Computed values

Within DFT-r2SCAN, Zr3PdCu2Al3 [P-62m] is found to have a plasma energy ħω_p of 2.65 eV, a √⟨v_F²⟩ of 3.24 ×10⁵ m/s, a figure of merit ρ$_{0λ}$ of 23.7 ×10⁻¹⁶ Ω m², a smallest principal plasma frequency of 2.00 eV, a Drude plasma energy (maximum over directions) of 3.61 eV and a ρλ along the most favorable axis of 13.6 ×10⁻¹⁶ Ω m².
Within r2SCAN+rVV10, intermetallic LaZnBi$_2$ [I4/mmm] is found to have a plasma energy ħω_p of 4.35 eV, a √⟨v_F²⟩ of 7.26 ×10⁵ m/s, a figure of merit ρ$_{0λ}$ of 21.5 ×10⁻¹⁶ Ω m², a smallest principal plasma frequency of 1.62 eV, a Drude plasma energy (maximum over directions) of 5.20 eV and a ρλ along the most favorable axis of 15.4 ×10⁻¹⁶ Ω m².